- Ge₂HfNbTa₂ (Cmcm, no. 63): r2SCAN lattice constant a 5.415 Å, lattice constant b 14.51 Å, lattice constant c 5.418 Å, density 12.14 g/cm³, mean distance to the nearest neighbour 2.717 Å, shortest distance from Hf to its first shell of neighbours 2.724 Å
- Al₂MoNi (Fm-3m, no. 225), +3% (001) biaxial strain: HSE03 density of states within about 0.2 eV of the Fermi level 0.734 states/eV per atom, mean Fermi velocity 4.420 10⁵ m/s, mean in-plane stress, positive in tension 7.564 GPa